r2SCAN meta-GGA run on TaW7 [Im-3m], isolated Ga solute atom (remark: it replaces W) finished: enthalpy of solution at saturation = 1.13 eV, misfit volume ΔV = -1.1 Å³ per solute atom